Crystal & Space group & System & Theory & Result \\
\hline
RbAuC$_2$ & #123 & - & r²SCAN & heat of formation 0.07 eV per atom \\
AlGa & #12 & 4 + 4 superlattice & GGA-PBEsol & calculated bandgap energy 0.00 eV \\